crystal; symmetry; case; functional; remark; result
cubic Mg₂Si; No. 225; substitutional Nb on the Mg site (Nb_Mg), with 6.25% niobium; PBEsol+DMFT; -; "long-time d-shell moment in the paramagnet (maximum over sites) 0.847 Bohr magnetons; highest instantaneous on-site magnetic moment of the d electrons 2.001 Bohr magnetons"
In2MnZr2S6; C2/m; Pb substituting for In, 1 in 6; PBEsol+DMFT; not the ground state; "long-time d-shell moment in the paramagnet (maximum over sites) 4.720 Bohr magnetons; highest instantaneous on-site magnetic moment of the d electrons 4.751 Bohr magnetons"
YScMn2CSi2; Cm; (010) surface, 5.5 Å film; PBEsol+DMFT; -; calculated energy band gap 0.00 eV
orthorhombic La₃PAs₂; No. 71; (0 0 1) face, film 19.3 angstroms in thickness; r²SCAN; -; "average nearest-neighbor distance ⟨d_NN⟩ 3.011 Å; z_max − z_min of the slab's atomic positions 17.30 Å; separation of the closest pair of atoms 2.891 Å"
SiGe; P21; -; PBEsol; -; "unit-cell parameter a 5.781 Å; lattice parameter b 5.777 Å; length of lattice vector c 6.824 Å; ρ_calc 4.403 g/cm³; average nearest-neighbor distance ⟨d_NN⟩ 2.405 Å; conventional-cell β 90.45 degrees"
InGaAlSb3; Pm; -; r²SCAN; -; "unit-cell parameter a 7.701 Å; lattice parameter b 4.446 Å; length of lattice vector c 10.90 Å"
triclinic CrBaP₂O₇; No. 2; -; r²SCAN; -; total magnetic moment per atom 0.36 μB per atom
tetragonal SnAgAu₂; No. 123; substitutional Cd on the Ag site (Cd_Ag), sublattice concentration 1/8; r²SCAN; -; "unit-cell parameter a 3.664 Å; length of lattice vector c 5.783 Å; average distance from the impurity site to the 10 nearest atoms 2.953 Å; change in average atomic volume 0.585 %"